Compound, Symmetry, Functional, States at the Fermi level [per eV per atom]
Ba3O9Sb2Y, "P-3m1, trigonal", r2SCAN, 0.095
La2Rh4AuGe3, P-4m2, r2SCAN, 0.49
Au2Ba3Sb2, "C2/m, monoclinic", r2SCAN+rVV10, 0.52
B2Fe4Y, "Cmmm, orthorhombic", r2SCAN, 0.34
Ca2Pt4Sn3, Cmce, r2SCAN, 0.44
ordered AgGa2.5Al2.5, "C2/m, monoclinic", r2SCAN, 0.31
Cr2GaN, P63/mmc, r2SCAN, 0.48
Mg2TaPt9, P4/mmm, r2SCAN, 0.73
CuMg8Pd2, "C2/m, monoclinic", r2SCAN, 0.34
Au4CuMg, "C2/m, monoclinic", r2SCAN, 0.28
Ba8P5, "C2/m, monoclinic", r2SCAN+rVV10, 0.21
Co6Fe5Rh, "Cmmm, orthorhombic", r2SCAN, 0.52
Al9Au2Ba3, "Immm, orthorhombic", r2SCAN, 0.27
As7Cu9Mn3Nd2, "P-6, hexagonal", r2SCAN, 0.084
CuGa3Ti2, "Fmmm, orthorhombic", r2SCAN, 0.33
CaMgNi, "P-62m, hexagonal", r2SCAN, 0.42
CoNi4W, "C2/m, monoclinic", r2SCAN, 0.61
Ir5Y6Zn, "Immm, orthorhombic", r2SCAN, 0.46
Y6Se5S, C2/m, r2SCAN, 0.30
Ti5Sn2P2, Cmce, r2SCAN, 0.37
Fe2Ir3Zn, "P4/mmm, tetragonal", r2SCAN, 0.34
NiSe3SnZr, "Cmcm, orthorhombic", r2SCAN+rVV10, 0.11
Gd3In, "Pm-3m, cubic", r2SCAN, 0.73
SrNi2Bi2, P21/m, r2SCAN, 0.56
Mn3RhPt4, Cmmm, r2SCAN, 0.59
V4Cr3Al, P4/mmm, r2SCAN, 0.79
NiS4V2, "Fd-3m, cubic", r2SCAN, 0.80
Zr4GaP, P4/mcc, r2SCAN, 0.54
InNi2Tb2, "Cmmm, orthorhombic", r2SCAN, 0.53
Ca2CuRh3, "R-3m, rhombohedral", r2SCAN, 0.65
InS4Sc6, "Cmcm, orthorhombic", r2SCAN, 0.53
DyGa2Ni, "Cmcm, orthorhombic", r2SCAN, 0.36